We ran r2SCAN on Ru$_4$Rh$_5$ (#139) and found that its density of states within about 0.4 eV of the Fermi level is 0.968 states/eV per atom.

When the neutral oxygen interstitial (O$_{i}$) in BaAg$_2$Al$_2$ (#129) (cell size N$_{atoms}$ = 30) is calculated with r2SCAN, the density of states within about 0.4 eV of the Fermi level is 0.471 states/eV per atom.

We ran PBEsol on germanium on the silicon site (Ge$_{Si}$) in Fe$_2$Si (#164) (substitution level 1/12) and found that its density of states within about 0.4 eV of the Fermi level is 0.685 states/eV per atom, its spin polarisation near the Fermi level is 21.67 %, its net spin moment of the cell is 24.08 μB and its largest spin moment on one atom is 2.559 μB.

When ZrTaC2 (P3m1) is calculated with LDA, the density of states within about 0.4 eV of the Fermi level is 0.271 states/eV per atom.

We ran HSE06 on gold on the copper site (Au$_{Cu}$) (site 3 of 9) in Pd$_2$AgCu$_9$Sn$_4$ (#6) (substitution level 1/18) and found that its density of states within about 0.4 eV of the Fermi level is 0.240 states/eV per atom.

When ScHfN$_2$ (#123) is calculated with r2SCAN, the density of states within about 0.4 eV of the Fermi level is 0.215 states/eV per atom.

We ran AM05 on CaLa5Au6 (C2/m) and found that its density of states within about 0.4 eV of the Fermi level is 0.858 states/eV per atom.

When bromine on the sulfur site (Br$_{S}$) (site 10 of 10) in Ta$_2$W$_3$S$_{10}$ (#1) (substitution level 1/20) is calculated with PBEsol, the density of states within about 0.4 eV of the Fermi level is 0.292 states/eV per atom.